1. dried amorphous SiO2, with strained, exposed Si and 1.4 free OH per nm², C atom (bonded to H and 2 O) of intact adsorbed HCOOH, coverage 0.69 per nm²: PBEsol ΔSCF on r²SCAN+rVV10 geometries (remark: not checked against measurements; one small patch, and a learned potential made the glass; the surface is metastable, as it has a lower form; at best metastable, as a reacted form is lower; less sure, as electrons probably drifted into a level that the hole pulls down) ΔE_b(C 1s) relative to the C site with bonds to H and 2 O in an isolated HCOOH molecule 0.55 eV
2. monoclinic HZO (Pc, #7), Zr-site vacancy (V_{Zr}), M_tot = 0 μ_B at q = -2, M_tot = 1 μ_B at q = -3, metastable state at q = -3: DD-r²SCAN (remark: a lower electronic state was found; one charge is never the lowest (negative U); from an extrapolated curve; such values missed their lab check) Franck–Condon relaxation energy in charge state -3 after a vertical transition from charge state -2 4.64 eV